Calculated properties

| compound | symmetry | system | functional | remark | result |
|---|---|---|---|---|---|
| Zr4SbC2As | P-6m2, #187 | - | PET-OMAD-S (machine-learned potential) | without LO-TO splitting | maximum zone-center phonon frequency (no LO-TO splitting) 530 cm-1 |
| Fe6ZnGe | P4/mmm | +1.6% biaxial strain in the (001) plane, other dimensions held | SevenNet-0 (machine-learned potential) | without LO-TO splitting | maximum zone-center phonon frequency (no LO-TO splitting) 219 cm-1 |
| Sc2RuAl | Fm-3m, #225 | - | HSE06 hybrid DFT | - | mean density of states in a window of roughly ±0.2 eV centred on EF 0.445 states/eV per atom; Fermi velocity averaged over the Fermi surface 5.633 10⁵ m/s |
| HfZr5Ga3N3 | Cm, #8 | - | GGA-PBEsol | - | average volume per atom 15.7 Å3/atom |
| ordered Cs0.75Rb0.25Sr0.5Ca0.5As | Fmm2, #42 | - | r2SCAN meta-GGA | - | average high-frequency dielectric constant 5.415; polarization-averaged long-wavelength refractive index 2.327 |
| Mn2OSe | I-42d, #122 | - | r2SCAN meta-GGA | not the ground state; doubtful: the gap is so narrow that the bands may be inverted | me* 0.06 m0 |
| ordered Zr1.5Ti0.5N2O | Cm, #8 | - | r2SCAN meta-GGA | - | frequency of the highest optical mode at Γ in the computed cell 693.4 cm-1 |
| NiAgCu3 | R3m, #160 | - | r2SCAN meta-GGA | - | heat of formation 0.14 eV/atom |
| MgAg2Cu | I4/mmm | - | LDA (VWN) | - | calculated energy band gap 0.00 eV |
| MnNiCu | I4mm, #107 | - | AM05+SOC | - | mean density of states in a window of roughly ±0.2 eV centred on EF 0.624 states/eV per atom; largest local magnetic moment (spin contribution) 3.298 μ_B; maximum absolute local orbital moment 0.050 μ_B |
| BaPt2Au3 | Cmmm, #65 | - | HSE06 hybrid DFT | - | bulk modulus 116 GPa |
| NiCuSn4 | P4/mmm, #123 | +3.6% [110]/[001] shear strain | HSE06 hybrid DFT | - | mean density of states in a window of roughly ±0.2 eV centred on EF 0.350 states/eV per atom; shear stress 0.735 GPa |